First-principles data

1. the product complex of the gas-phase protolysis Pt(CH3O)2F4 + CH3OH → Pt(CH3O)3F3 + HF, triplet: ωB97X-D3(BJ) ΔS(298 K, 1 bar) relative to separated reactants -141.6 J/(mol K), Hirshfeld group charge Q of the atoms originating from the first reactant -0.32 e, N_α − N_β on the first reactant fragment 1.13
2. HF2⁻ attack on a Si(OSiH3)F2-OSiH3 cluster representing SiO2 with Si–O bond rupture in aqueous medium, 4 further explicit waters, etchant at 1 mol/L, associative path: PBE0-D3(BJ)/SMD//B3LYP-D4 (remark: this method missed its lab check; in ωB97M-V/SMD it lies below a neighboring minimum, so is no barrier from that side) ΔG‡(TS1) vs. separated reactants (Si–F formation, 25 °C) 31.9 kJ/mol, ΔG(TS3, H transfer) vs. separated reactants at 25 °C 1.3 kJ/mol
3. amorphous In-Zn oxide (In:Zn = 5:1), In atom (with a share of the trapped electrons; neighbours O at 2.19, 2.21, 2.22, 2.49 and 2.55 Å; nearest metal In at 2.81 Å; 3.54 Å from the defect) at interstitial H (charge -1; as a hydroxyl; nearest metals Zn at 2.4 Å, In at 2.6 Å, In at 2.9 Å, In at 3.0 Å and In at 3.0 Å): DFT (r2SCAN) (remark: such values missed their lab check, which had only other elements; a learned potential made the glass; the structure isn't a minimum in HSE06; it may ionize in a larger cell; metals trap two of the electrons, and in HSE06 such forms are almost never as stable as charge +1; includes a lasting rearrangement of the glass) QCC C_Q for In-115 -286 MHz, EFG asymmetry parameter η 0.46
4. fluorinated monoclinic HfO2(001), with 7.6 bridging F per nm², O atom (bonded to C) of intact adsorbed CO2, coverage 0.95 per nm²: r²SCAN ΔSCF on r²SCAN+rVV10 geometries (remark: not checked against measurements; one of several forms of this termination; the surface is metastable, as it has a lower form) initial-state term of ΔE_B(O 1s) relative to O attached to C in CO2 gas 1.12 eV
5. amorphous InGaZnO_x (In/Ga/Zn molar ratio 3/2/1), O atom (bonded to 2 Ga and 1 Zn; 2.82 Å from the defect) at interstitial H (charge +1; as a hydroxyl; nearest metals Ga at 2.5 Å, In at 2.6 Å, In at 2.8 Å, In at 3.1 Å and In at 3.3 Å): DFT (r2SCAN) (remark: not checked against measurements; a learned potential made the glass; without the cell's charged background, about 0.2 eV higher per unit of positive charge; with the core hole its sign may differ) initial-state chemical shift of the O 1s binding energy from its mean in the defect-free film 0.11 eV, O 1s binding energy shift without final-state effects, relative to the same atom in the absence of the defect 0.05 eV
6. adsorbed SiH4 on Si-terminated Mo3Si(110) carrying 5.9 pre-adsorbed I per nm², 1.35 nm² cell: rev-vdW-DF2 d(Si–H) in the adsorbate 1.49 angstrom
7. clean (0001) surface of cobalt, band of the Mo-O stretch of O bonded to two Co and Mo (one mode per cell) at the reacting site after the step MoO2Cl2 → MoOCl2* + O*, 0.8 nm² cell: DFT (PBEsol) (remark: such values missed their lab check in r2SCAN+rVV10; the product may have lower forms) wave number (harmonic) 673 cm-1
8. cleavage of chlorine from surface-bound SiCl3N(CH3)2, with SiCl2N(CH3)2 and Cl both staying adsorbed, on Mo5Si3(110) terminated by silicon: RPBE//rev-vdW-DF2 (remark: not checked against measurements) reaction energy at infinite separation of the adsorbed species -0.76 eV
9. In-Zn-O in the amorphous phase (In:Zn at. ratio 1:3), O atom (bonded to 1 In and 3 Zn; 3.05 Å from the defect) at interstitial H (charge -1; as a hydroxyl; nearest metals Zn at 2.3 Å, Zn at 2.5 Å, Zn at 2.7 Å, In at 2.7 Å and In at 2.7 Å): LAK on r²SCAN geometries (remark: such values missed their lab check; a learned potential made the glass; it may ionize in a larger cell; metals trap two of the electrons, and in HSE06 such forms are almost never as stable as charge +1) ¹⁷O C_Q 2.09 MHz
10. hexagonal La2O3 in P-3m1, No. 164, Zr dopant on a La site paired with a Si dopant on a La site (ZrLa–SiLa), charge +1, spin 1/2, about Cs symmetry, nucleus: O with 5 La at 2.45 to 2.89 Å, 3.31 Å from the atom with the most spin, mean of 2 alike: DD-PBE0 on HSE06 geometries (remark: this charge is never the stable one) isotropic ¹⁷O HFCC -6.82 MHz, uniaxial hyperfine constant b of the oxygen-17 nucleus (A∥ = a + 2b) -1.29 MHz, eQV_zz/h at the ¹⁷O nucleus 0.95 MHz, net unpaired spin inside the atomic Voronoi polyhedron 0.016 electrons
11. pristine CoSi2(111) terminated by a complete Si–Co–Si triple layer, Cl atom (bonded to W; Cl-W 2.36 Å) of intact adsorbed WCl5, coverage 0.91 per nm²: r²SCAN ΔSCF on r²SCAN+rVV10 geometries (remark: not checked against measurements; may be in another magnetic state; at best metastable, as a reacted form is lower; a charge-transfer final state, so the main line may lie higher) Cl 2p3/2 binding energy shift relative to Cl bonded to H in gas-phase HCl (work function of the adsorbate-free surface added) -5.06 eV, Cl 2p3/2 BE shift due to final-state effects, referenced to Cl bound to H in HCl vapor (WF of the adsorbate-free surface added to the BE) -4.37 eV
12. clean (111) surface of platinum, surface Pt atom (bonded to 9 Pt, and to Ti of the adsorbate; 0.2 Å above the adsorbate-free surface's top heavy atom; one of 2 alike) beside the adsorbed product of the step TiCl3* → TiCl2* + Cl* (earlier: TiCl4 dissociates at its bond to Cl), coverage 0.94 per nm²: r²SCAN on r²SCAN+rVV10 geometries (remark: the program warned about the relaxation's electronic state; the product may have lower forms) initial-state Bader charge of Pt (no core hole) -0.29 e, net Bader charge of the core-ionized platinum atom, core-hole charge included -0.21 e
13. the aqueous equilibrium [MoO2(C2HO4)2(H2O)] ⇌ [MoO2(C2H2O4)(C2O4)(OH)]⁻ + H⁺, ligand, in any protonation state: oxalate: r²SCAN-D4/SMD//B3LYP-D4 with 12 explicit outer waters (remark: the same calculation in ωB97M-V/SMD missed its lab check; the method's mean absolute error on like measurements is 2.6 log units) acid ionization constant (pK_a) at 25 °C -4.5
14. VSi2 in P6222, B on Si's site: DFT (r2SCAN) (remark: not checked against measurements) formation energy relative to the most stable B site in the extreme Si-rich limit, where a native defect has zero formation energy 1.43 eV
15. clean (111) surface of copper, surface Cu atom (bonded to 9 Cu, and to Si of the adsorbate; level with the adsorbate-free surface's top heavy atom; one of 2 alike) beside the adsorbed product of the step SiH3* → SiH2* + H* (earlier: SiH4 dissociates at its bond to H), coverage 1.14 per nm²: r²SCAN ΔSCF on r²SCAN+rVV10 geometries (remark: its lab check passed, but had no case like this; the product may have lower forms) E_B(Cu 2p3/2) (E_F = 0, calibrated to one experimental line) 933.02 eV, Cu 2p3/2 BE shift from the substrate signal 0.21 eV, Cu 2p3/2 initial-state shift vs. the substrate line 0.32 eV, Cu 2p3/2 final-state shift vs. the substrate line -0.11 eV
16. Zr-doped Σ9 (221)[1-10] symmetric tilt grain boundary of fcc Rh, one solute atom per 0.87 nm²: DFT (r2SCAN) (remark: only its sign was checked against measurements; the host has moments that may be an artifact) free-surface minus interface segregation energy per solute atom (Rice-Wang, negative = embrittling), with the solute at its as-cleaved surface site 0.00 eV, Δ(2γ_int), solute left at its as-cleaved site 0.00 J m⁻²
17. amorphous InGaZnO_x (In/Ga/Zn molar ratio 2/1/3), O atom (bonded to 2 In and 2 Zn at 1.97 to 2.29 Å), defect-free, quenched sample 4: LAK on r²SCAN geometries (remark: such values missed their lab check; a learned potential made the glass) ¹⁷O C_Q 2.89 MHz
18. V_O–H complex near the SiO2/polar GaN interface, 1.4 Å into the amorphous SiO2 from interface 2, the N face, (000-1), of GaN against SiO2: hybrid DFT (HSE06) (remark: one site in one model; includes a wider rearrangement of the stack; the passivant doesn't stay bonded at the defect; a nearby site is lower; a lower state of another sort isn't counted; not checked against measurements) passivation energy ΔE_pass w.r.t. molecular H2 at E_F − E_VBM = E_g/2 in GaN (< 0 if exothermic) 0.16 eV
19. HfZrO4 in Pc, No. 7, Y dopant on a Hf site paired with a La dopant on a Hf site (YHf–LaHf), polar orthorhombic phase, Hf and Zr in alternate (001) planes, charge -1, spin 1/2, about C1 symmetry, nucleus: O with 1 Zr at 2.07 Å, 1 O at 2.13 Å, 1 Y at 2.22 Å and 1 La at 2.29 Å, with the most spin: r²SCAN on HSE06 geometries (remark: this charge is never the stable one) eQV_zz/h at the ¹⁷O nucleus -8.61 MHz, net unpaired spin inside the atomic Voronoi polyhedron 0.504 electrons
20. galena (PbS) in Fm-3m, No. 225, interstitial Ni (Ni_{i}): r²SCAN+rVV10 with HSE06 band edges (remark: a lower state may be missing; spin-orbit coupling matters here, and is left out; less sure for a partly filled d or f shell; a charge may not be stable; this method missed its lab check) (2+/+) charge transition level above the VBM 0.01 eV, (2+/+) charge transition level below the CBM 0.79 eV
21. amorphous InGaZnO_x (In/Ga/Zn molar ratio 3/1/2), Zn atom (bonded to 5 O; 3.56 Å from the defect) at interstitial H (charge +1; as a hydroxyl; nearest metals In at 2.4 Å, In at 2.4 Å, Ga at 2.4 Å, Zn at 2.6 Å and Zn at 3.2 Å): DFT (r2SCAN) (remark: not checked against measurements; a learned potential made the glass; without the cell's charged background, about 0.2 eV higher per unit of positive charge; with the core hole its sign may differ) initial-state chemical shift of the Zn 1s binding energy from its mean in the defect-free film -0.24 eV, Zn 1s binding energy shift without final-state effects, relative to the same atom in the absence of the defect 0.10 eV
22. amorphous InGaZnO_x (In/Ga/Zn molar ratio 1/3/6), O atom (neighbours Zn at 1.95 Å (which has 4 O), Ga at 1.96 Å (3 O), Zn at 1.98 Å (4 O), In at 2.21 Å (5 O); 3.21 Å from the defect) at an O vacancy (charge 0; the missing O was bonded to 1 Ga and 2 Zn; nearest metals Zn at 1.3 Å, Ga at 1.6 Å, Ga at 2.8 Å, Zn at 2.9 Å and Zn at 3.4 Å), 1 eV broadening, energy scale calibrated to ZnO's measured peak: LAK with a full core hole on r²SCAN geometries (remark: such values missed their lab check; a learned potential made the glass) O K-edge onset energy (σ = 0.25 Mb) 532.18 eV, spectral centroid E_c of the oxygen K-edge absorption in the range 528 to 548 eV 538.52 eV, energy of the 1st of 2 peaks in the oxygen K-edge X-ray absorption spectrum 535.7 eV, O K-edge NEXAFS peak energy (2nd peak out of 2) 537.5 eV
23. gas-phase protolysis NiCp(NO) + HI → NiI(NO) + CpH: r²SCAN-D4//ωB97X-D3(BJ) (remark: the same calculation in ωB97M-V missed its lab check on transition metals' reaction enthalpies; spin-contaminated) ΔH_rxn at 298 K 47.5 kJ/mol
24. CH3CH2OH on (CH3)3CN-precovered Mo(110) (2.9 (CH3)3CN/nm²), 1.75 nm² cell: r²SCAN+rVV10//rev-vdW-DF2 (remark: the same calculation in rev-vdW-DF2 missed its lab check on clean surfaces; the clean surface's cell may differ in width) change in adsorbate binding energy from the clean surface (positive = weakened, negative = strengthened) 0.32 eV
25. amorphous Ta2O5 surface with OH at an areal density of 4.7 nm⁻², surface O atom (bonded to H and Ta, and to Al of the adsorbate; 2.2 Å below the adsorbate-free surface's top heavy atom) beside the adsorbed product of the step O-H* + AlEt3 → O-AlEt2* + C2H6, coverage 0.79 per nm²: r²SCAN on r²SCAN+rVV10 geometries (remark: one small patch, and a learned potential made the glass; the surface is metastable, as it has a lower form; the product may have lower forms) initial-state Bader charge of O (no core hole) -1.43 e, net Bader charge of the core-ionized oxygen atom, core-hole charge included -0.87 e
26. mercury-doped GaAs (F-43m) with a dopant concentration of 6.9×10²⁰ atoms/cm³ (3.12% of the gallium replaced), periodic array of neutral dopants, at the undoped r2SCAN lattice, no spin-orbit coupling: TASK on r²SCAN geometries (remark: not checked against measurements) distance of E_F below the VB edge (undoped host, equal number of holes, jellium countercharge) 0.235 eV
27. α-cristobalite SiO2(101) with a single-silanol density of 4.9 nm⁻², band of the bend of OH bonded to Si (mixed with the Si-O stretch of OH bonded to Si; the lower in wavenumber of 2 such; one mode per cell) at the reacting site before the step O-SiMe3* + AlMe2(OiPr) → O-AlMe(OiPr)* + SiMe4 (earlier: SiMe3(NMe2) binds at O-H and loses NMe2 as HNMe2), 1.6 nm² cell: r²SCAN+rVV10 (remark: not checked against measurements) surface-normal component of the infrared intensity per cell 0.0 km/mol
28. third transition state in the aqueous oxidation of the Ge-Si bond of Ge(SiH3)2(OH)-SiH3 (a cluster model of SiGe) by H2O2 with HF, 3 further explicit waters, etchant at 1 mol/L, its parts already together, multistep oxidation; at this point: Ge-O forms, O-O breaks and 3 H transfers: B3LYP-D4/C-PCM Ge-Si bond distance (bond to the leaving group) 4.234 angstrom, imaginary frequency magnitude 473 cm-1, interatomic distance r(Ge-O) for the developing bond 2.601 angstrom, angle between the forming bond and the leaving-group bond 54 degrees
29. Ga-Zn-O in the amorphous phase (Ga:Zn at. ratio 5:1), H on metal at an O vacancy holding one H (charge -1; with two electrons trapped on metals): DFT (r2SCAN) (remark: such values missed their lab check, which had only other elements; a learned potential made the glass; some sites include a lasting rearrangement of the glass) size of the quadrupole coupling C_Q of ²H, mean over the 8 sites where it's bonded to 1 Ga and 1 Zn 0.065 MHz
30. adsorbed SiHCl2 on the Ni-terminated δ-phase Ni2Si(100) slab (lattice parameters b < a < c) with a preadsorbed CO coverage of 5.7 nm⁻², 1.05 nm² cell: optB88-vdW//rev-vdW-DF2 (remark: the same calculation in rev-vdW-DF2 missed its lab check on clean surfaces; the layer rearranges into a higher form than its reference, and a lower one may exist) energy of formation from HCl(g), SiH4(g) and H2(g) -2.84 eV, change in adsorbate binding energy from the clean surface (positive = weakened, negative = strengthened) 0.40 eV
31. formation of MoO(SiClF2)Cl2 from MoOCl3 and SiF2 via gas-phase insertion: ωB97X-D3(BJ) r_Mo–Cl (broken bond, product geometry) 3.69 angstrom, Mayer's bond order for the ruptured molybdenum-chlorine bond in the reaction product 0.05, length of the new molybdenum–silicon bond in the reaction product 2.47 angstrom, Mayer bond index for the Mo-Si bond formed in the product 0.97, length of the new silicon–chlorine bond in the reaction product 2.02 angstrom, Mayer bond index for the Si-Cl bond formed in the product 1.22
32. zinc-blende GaP in F-43m, No. 216, P vacancy defect paired with a Si dopant on a Ga site (VP–SiGa), charge +1, spin 1/2, about Cs symmetry, nucleus: Ga with 3 P at 2.38 to 2.44 Å, 3.65 Å from the atom with the most spin, mean of 2 alike: hybrid DFT (HSE06) (remark: this charge is never the stable one) net unpaired spin inside the atomic Voronoi polyhedron 0.090 electrons, integrated s spin density inside the atomic PAW sphere 0.025 electrons, l = 1 component of the spin population in the atom's PAW sphere 0.037 electrons, d contribution to the site's PAW-sphere spin magnetisation 0.005 electrons